Calculated properties

| compound | symmetry | system | theory | remark | cell spin magnetic moment [Bohr magnetons] | largest single-site spin moment (m_max) [Bohr magnetons] |
|---|---|---|---|---|---|---|
| Hf3ZrSe8 | P-3m1 | neutral Hf vacancy (site 1 of 2), 36-atom cell | PBE+D3(BJ) | doubtful: the moment doesn't fit the electron count, so bands are partly filled on this k-mesh | 1.72 | 0.175 |
| Cs5RbCl6 | P-3m1 | S-for-Cl substitution (S_Cl) (site 3 of 3), 1-in-18 replacement | r2SCAN+D4 | - | 1 | 0.839 |
| MgScAlO4 | R3m | Sn-for-Al substitution (Sn_Al), ε_biaxial = +0.5%, strain plane (0001) in the ordered-cell basis, doping level 1/4 | r2SCAN | doubtful | 0.125 | 0.034 |
| ScSnSe2I | I-4m2 | Al substituting for Sn, 1 in 5 | PBE | doubtful | 0.500 | 0.028 |